Computed values

At the SevenNet-0 (machine-learned potential) level, a 2D sheet of FeCr₂InO₄Cl₄ (remark: not the ground state) shows an energy of mixing from InCr3O4Cl4 and InFe3O4Cl4 as such sheets of -1.266 meV/atom.